* monoclinic hafnium(IV) oxide, sulfur-titanium pair (S_O–Ti_Hf), charge -1, spin 1/2, on the O site with 3 Hf at a mean 2.08 Å, about C1 symmetry, nucleus: Hf with 7 O at 2.04 to 2.25 Å, 3.24 Å from the atom with the most spin: DD-PBE0 on HSE06 geometries net spin on the atom (in its Voronoi cell) 0.003 electrons